La2Pt15Ag2 in R-3m; r2SCAN meta-GGA; Ag 4d PDOS per atom integrated over occupied states 9.8; E_F-referenced center of mass of the occupied Ag 4d partial DOS -4.44 eV
YSc4Pd5 in P4/mmm; r2SCAN meta-GGA; Y 4d PDOS per atom integrated over occupied states 2.0; E_F-referenced center of mass of the occupied Y 4d partial DOS -2.35 eV; Sc 3d PDOS per atom integrated over occupied states 1.7; E_F-referenced center of mass of the occupied Sc 3d partial DOS -2.46 eV; Pd 4d PDOS per atom integrated over occupied states 9.3; E_F-referenced center of mass of the occupied Pd 4d partial DOS -3.66 eV
orthorhombic CoIr5Sc6 in Cmmm; r2SCAN meta-GGA; Sc 3d PDOS per atom integrated over occupied states 1.9; E_F-referenced center of mass of the occupied Sc 3d partial DOS -2.70 eV; Co 3d PDOS per atom integrated over occupied states 7.9; E_F-referenced center of mass of the occupied Co 3d partial DOS -1.84 eV; Ir 5d PDOS per atom integrated over occupied states 8.1; E_F-referenced center of mass of the occupied Ir 5d partial DOS -3.00 eV
Mg(BF4)F in C2/c; r2SCAN meta-GGA; B 2p PDOS per atom integrated over occupied states 0.8; occupied B 2p band centre relative to the VBM -5.46 eV; F 2p PDOS per atom integrated over occupied states 5.6; occupied F 2p band centre relative to the VBM -2.59 eV
Ra2AcSbO6 in R-3; r2SCAN meta-GGA; Ac 6d PDOS per atom integrated over occupied states 1.4; occupied Ac 6d band centre relative to the VBM -2.43 eV; Ac 5f PDOS per atom integrated over occupied states 0.6; occupied Ac 5f band centre relative to the VBM -1.74 eV; Sb 5s PDOS per atom integrated over occupied states 0.7; occupied Sb 5s band centre relative to the VBM -6.68 eV
tetragonal CrRh5Zn4 in P4/mmm; r2SCAN meta-GGA; Cr 3d PDOS per atom integrated over occupied states 4.8; E_F-referenced center of mass of the occupied Cr 3d partial DOS -2.29 eV; Rh 4d PDOS per atom integrated over occupied states 8.6; E_F-referenced center of mass of the occupied Rh 4d partial DOS -2.26 eV; Zn 3d PDOS per atom integrated over occupied states 10; E_F-referenced center of mass of the occupied Zn 3d partial DOS -6.80 eV
FeCoAs6 in C2/m; r2SCAN meta-GGA; Fe 3d PDOS per atom integrated over occupied states 6.9; E_F-referenced center of mass of the occupied Fe 3d partial DOS -1.93 eV; Co 3d PDOS per atom integrated over occupied states 7.9; E_F-referenced center of mass of the occupied Co 3d partial DOS -1.89 eV; As 4s PDOS per atom integrated over occupied states 1.7; E_F-referenced center of mass of the occupied As 4s partial DOS -10.95 eV
hexagonal C2MgSnTi4 in P-6m2; r2SCAN meta-GGA; Ti 3d PDOS per atom integrated over occupied states 2.9; E_F-referenced center of mass of the occupied Ti 3d partial DOS -2.24 eV; Sn 5s PDOS per atom integrated over occupied states 1.4; E_F-referenced center of mass of the occupied Sn 5s partial DOS -7.80 eV; Sn 5p PDOS per atom integrated over occupied states 2.9; C 2p PDOS per atom integrated over occupied states 3.4
Rb2CdH4 in Pnma; r2SCAN meta-GGA; Rb 4p PDOS per atom integrated over occupied states 6.0; occupied Rb 4p band centre relative to the VBM -10.07 eV; Cd 4d PDOS per atom integrated over occupied states 10; occupied Cd 4d band centre relative to the VBM -6.71 eV; H 1s PDOS per atom integrated over occupied states 1.6; occupied H 1s band centre relative to the VBM -1.04 eV
orthorhombic BaCd2O7Ti2 in Imm2; r2SCAN meta-GGA; Ba 5p PDOS per atom integrated over occupied states 5.9; occupied Ba 5p band centre relative to the VBM -10.76 eV; Cd 4d PDOS per atom integrated over occupied states 9.9; occupied Cd 4d band centre relative to the VBM -7.05 eV; Ti 3d PDOS per atom integrated over occupied states 2.0; occupied Ti 3d band centre relative to the VBM -3.26 eV
tetragonal InSnSrZn2 in I4mm; r2SCAN meta-GGA; Sn 5s PDOS per atom integrated over occupied states 1.6; E_F-referenced center of mass of the occupied Sn 5s partial DOS -7.68 eV; Sn 5p PDOS per atom integrated over occupied states 3.8; E_F-referenced center of mass of the occupied Sn 5p partial DOS -2.62 eV
monoclinic BaCa3Pd in Cm; r2SCAN meta-GGA; Ba 5p PDOS per atom integrated over occupied states 6.0; E_F-referenced center of mass of the occupied Ba 5p partial DOS -14.59 eV; Pd 4d PDOS per atom integrated over occupied states 9.7; E_F-referenced center of mass of the occupied Pd 4d partial DOS -3.16 eV